First-principles data

monoclinic PuSnBr6 in C2/m
functional: r2SCAN+rVV10
computed smallest valence-to-conduction band separation at the same k-point: 0.18 eV
computed fundamental gap including spin–orbit effects: 0.23 eV

wurtzite-stannite Cu$_2$MgSiSe$_4$
functional: r2SCAN
computed smallest valence-to-conduction band separation at the same k-point: 1.34 eV

ZnMn2O4 in I41/amd
functional: r2SCAN+U
computed smallest valence-to-conduction band separation at the same k-point: 1.56 eV
measured: band gap = 1.7 eV (spinel, p-type)

MnSiO3 in P21/c
functional: r2SCAN+U
computed smallest valence-to-conduction band separation at the same k-point: 3.30 eV

HfV$_2$O$_6$ in #12
functional: r2SCAN+U
computed smallest valence-to-conduction band separation at the same k-point: 1.46 eV
computed fundamental gap including spin–orbit effects: 1.41 eV

orthorhombic lanthanum dititanate in #36
functional: r2SCAN
computed smallest valence-to-conduction band separation at the same k-point: 3.43 eV
measured: La2Ti2O7 (P21): optical gap = 4.0 eV

MoSi$_2$O$_6$ in #15
functional: r2SCAN+U
computed smallest valence-to-conduction band separation at the same k-point: 1.47 eV

double perovskite strontium yttrium ruthenate
functional: r2SCAN
computed smallest valence-to-conduction band separation at the same k-point: 1.29 eV

TiNb2O7 in Cm
functional: r2SCAN
computed smallest valence-to-conduction band separation at the same k-point: 2.79 eV

monoclinic calcium pyroniobate
functional: r2SCAN
computed smallest valence-to-conduction band separation at the same k-point: 3.60 eV

SiSeS in #12
functional: r2SCAN+rVV10
computed smallest valence-to-conduction band separation at the same k-point: 2.85 eV

Ti$_2$Ir$_2$BiAs in #6
functional: r2SCAN
computed smallest valence-to-conduction band separation at the same k-point: 0.84 eV
computed fundamental gap including spin–orbit effects: 0.72 eV